## tungsten dioxide in No. 4
PBEsol results
isochoric thermal pressure coefficient γV at 300 K calculated with PBEsol: 2.42 MPa/K

## Ba3Be2Si2O9 in C2
PBEsol results
isochoric thermal pressure coefficient γV at 300 K calculated with PBEsol: 2.71 MPa/K

## hexagonal elpasolite AlNaCs2F6 in No. 166
PBEsol results
isochoric thermal pressure coefficient γV at 300 K calculated with PBEsol: 3.53 MPa/K

## SnSrSiO5 in No. 15
PBEsol results
isochoric thermal pressure coefficient γV at 300 K calculated with PBEsol: 1.63 MPa/K